Simulation summary

| formula | space group | case | method | minimum O-W distance [Å] |
|---|---|---|---|---|
| W | Im-3m | Al-O pair (Al on W's site and interstitial O), 108-site supercell, 3.64 Å apart, sharing 1 host neighbour, O beside 4 W | DFT (r2SCAN) | 1.95 |